## Ba2YGaTe5 (Cmc21)
r2SCAN + spin-orbit coupling results
remark: The undoped crystal's own electrons and holes change the coefficient by 10 μV/K or more up to 10¹⁸ per cm³ at 600 K and up to 10¹⁹ at 900 K, and the second set's often at heavier doping and lower temperature too. Those values, of which some even have their sign reversed, hang on the gap, and on giving electrons and holes the same relaxation time. r2SCAN usually makes a gap too narrow. HSE06 gives these bands a gap of 0.82 eV
undoped carriers of each sign (300 K): 4.8e+14 per cm³
undoped carriers of each sign (600 K): 2.1e+17 per cm³
undoped carriers of each sign (900 K): 2.3e+18 per cm³